We ran rVV10 on InGaS₃ (P2₁/m, monoclinic) (on the lattice of InGaSe3) and found that its mean distance to the closest neighbouring atom is 2.426 Å and its mean distance d_avg of the 3 nearest atoms from the S site is 2.550 Å.
When Pd₂CuIn (P4/mmm, tetragonal) (on the lattice of Ag2CuIn) is calculated with DFT-r2SCAN, the mean distance to the closest neighbouring atom is 2.840 Å and the mean distance d_avg of the 12 nearest atoms from the Pd site is 2.883 Å.
We ran DFT-r2SCAN on CrSe₂ (Pa-3, cubic) (on the lattice of CrS2) and found that its mean distance to the closest neighbouring atom is 2.383 Å and its mean distance d_avg of the 4 nearest atoms from the Se site is 2.439 Å.
We ran DFT-r2SCAN on LiTiRuBi (F-43m, cubic) (on the lattice of LiTiRuSb) and found that its mean distance to the closest neighbouring atom is 2.703 Å and its mean distance d_avg of the 8 nearest atoms from the Bi site is 2.703 Å.